Simulation summary

Calculations on In at the symmetric [1-100] tilt grain boundary with (11-21) boundary plane in hcp Ru (solute concentration at the boundary of 1 atom/0.84 nm²) with PBEsol (remark: only its sign in r2SCAN was checked against measurements) yield a Rice-Wang strengthening energy per solute atom (positive = strengthening, negative = embrittling), solute left at its as-cleaved site of -1.96 eV.

With PBEsol, we obtain for Al substituting for Co at the coincidence interface of Si-terminated CoSi2(111) with bcc Ta(110) (1 solute per 1.22 nm², 5:8 surface unit cell match, twist angle 24.7°, Ta strain 0.5% and -1.5%) (remark: the same calculation in r2SCAN missed its lab check; an idealized interface, with no sites tried inside the Ta; the conductor would break within itself first) a Δ(2γ_int) per solute atom in the Rice-Wang model, solute on the Ta fracture surface (negative = embrittling) of 0.06 eV.

With RPBE, we obtain for Al substituting for Ti at the coincidence interface of C54 TiSi2(001) with bcc Ta(110) (one solute atom per 1.18 nm², matched at 6:15 surface cells, rotated by 10.7°, Ta strained by 1.6% and 0.2%, with a the shortest axis and c the longest) (remark: the same calculation in r2SCAN missed its lab check; an idealized interface, with no sites tried inside the Ta; the conductor would break within itself first) a change in Griffith work of interfacial separation per solute atom (Rice-Wang, negative if embrittling), solute on the TiSi$_2$ fracture surface of -0.24 eV.

With PBEsol, we obtain for Sn segregant at the O-terminated Ir(111)/SiO$_2$(0001) coincidence interface (SiO$_2$ as α-quartz) (1 solute per 0.83 nm², 13:4 surface unit cell match, twist angle 13.9°, SiO$_2$ strain -0.4% and -0.4%) (remark: the same calculation in r2SCAN missed its lab check; an idealized interface, with no sites tried inside the SiO2; the partner has distorted; the fracture surfaces are metastable; the bare oxygen-rich face may have a lower form) a Δ(2γ_int) per solute atom in the Rice-Wang model, solute on the Ir fracture surface (negative = embrittling) of -0.30 eV.

With PBEsol, we obtain for C on an interstitial site of the Al-terminated θ-CuAl$_2$(001) / N-terminated WC-type TaN(0001) coincidence interface (1 solute per 1.08 nm², 3:15 surface unit cell match, twist angle 15°, TaN strain 0.1% and -3.7%) (remark: the same calculation in r2SCAN missed its lab check; an idealized interface, with no sites tried inside the TaN; the fracture surfaces are metastable; the conductor would break within itself first) a change in Griffith work of interfacial separation per solute atom (Rice-Wang, negative if embrittling), solute on the TaN fracture surface of -0.19 eV.

With RPBE, we obtain for La at the coincidence interface of Cu(111) with N-terminated TiN(111) (one solute atom per 0.66 nm², matched at 4:3 surface cells, rotated by 30°, TiN strained by -2.4% and -2.4%) (remark: the same calculation in r2SCAN missed its lab check; an idealized interface, with no sites tried inside the TiN; may depend strongly on the coverage; the two sides sheared, so it depends on the coverage) a Δ(2γ_int) per solute atom in the Rice-Wang model, solute on the Cu fracture surface (negative = embrittling) of -0.21 eV.

Calculations on Ca at the bcc Mo Σ5 (210)[001] symmetric tilt GB (solute concentration at the boundary of 1 atom/0.89 nm²) with r2SCAN (remark: only its sign was checked against measurements) yield a free-surface minus interface segregation energy per solute atom (Rice-Wang, negative = embrittling), with the most stable site on either fracture surface of -3.20 eV and a ΔW$_{sep}$ (solute at its lowest-energy fracture-surface site) of -0.58 J/m^2.

With RPBE, we obtain for Ir solute at the Σ3 (111)[1-10] STGB in fcc Cu (solute concentration at the boundary of 1 atom/0.66 nm²) (remark: only its sign in r2SCAN was checked against measurements) a free-surface minus interface segregation energy per solute atom (Rice-Wang, negative = embrittling), with the most stable site on either fracture surface of 0.11 eV.

With RPBE+D4, we obtain for Mo at the coincidence interface of Rh(111) with two sheets of graphene (one solute atom per 0.81 nm², matched at 13:16 surface cells, rotated by 13.9°, graphene strained by -1.6% and -1.6%) (remark: the same calculation in r2SCAN missed its lab check; an idealized interface, with no sites tried inside the graphene; its dispersion energy is unsure; its electronic state is unsure) a Δ(2γ_int) per solute atom in the Rice-Wang model, solute on the Rh fracture surface (negative = embrittling) of 0.07 eV.

With r2SCAN, we obtain for Ru replacing W at the coincidence heterointerface of the tetragonal polymorph of WSi$_2$, (110) face, and the Ti-terminated (111) face of TiN (1 solute per 0.71 nm², 4:9 surface unit cell match, twist angle 0.2°, TiN strain 1.2% and 0.4%) (remark: this method missed its lab check; an idealized interface, with no sites tried inside the TiN; the conductor would break within itself first) a change in Griffith work of interfacial separation per solute atom (Rice-Wang, negative if embrittling), solute on the WSi$_2$ fracture surface of -1.00 eV and a shift in the work of separation per unit interface area due to segregation, for cleavage leaving the solute on WSi$_2$ of -0.23 J/m^2.